Within ωB97X-D3(BJ), the Sn(C₂H₅)₂(CH₃)₂ + Zn(C₂H₅)₂ → Sn(C₂H₅)₃(CH₃) + Zn(C₂H₅)(CH₃) TS (ligand exchange, gas phase) (on the singlet potential energy surface) is found to have a d(Sn–C) of the breaking bond of 2.56 Å, a bond order (Mayer) of the Sn–C bond undergoing cleavage of 0.39, a d(Zn–C) of the breaking bond of 2.09 Å, a bond order (Mayer) of the Zn–C bond undergoing cleavage of 0.64, a r_Sn–C (forming bond) of 2.65 Å and a Mayer bond order of the incipient Sn···C bond of 0.33.
the gas-phase ligand exchange SnCl2 + Al(C2H5)3 → Sn(C2H5)Cl + Al(C2H5)2Cl was studied in ωB97X-D3(BJ), where its interatomic distance R(Sn-C) of the newly created bond in the first product equals 2.17 Å, its Sn-C Mayer BO (bond formed, product 1) equals 1.01, its Hirshfeld charge of Sn in the first product equals 0.41 e, its r_Al–Cl (new bond in product 2) equals 2.11 Å, its Mayer's bond order for the new aluminum-chlorine bond in the second-listed product equals 1.14 and its Al Hirshfeld charge (product 2) equals 0.56 e.